Simulation summary

Zr3Pd4 in No. 148 | rev-vdW-DF2 | D(E) averaged from about 0.4 eV below to about 0.4 eV above EF: 0.805 states/eV per atom
Pd3Al in No. 127 | HSE | D(E) averaged from about 0.4 eV below to about 0.4 eV above EF: 0.392 states/eV per atom
Y2CoIn8 in No. 65, lutetium incorporated on the yttrium sublattice, 1/6 substitution | HSE | D(E) averaged from about 0.4 eV below to about 0.4 eV above EF: 0.332 states/eV per atom
Sr2Ag5Al3 in No. 21, cadmium incorporated on the silver sublattice (site 4 of 4), 1/15 substitution | LDA | D(E) averaged from about 0.4 eV below to about 0.4 eV above EF: 0.379 states/eV per atom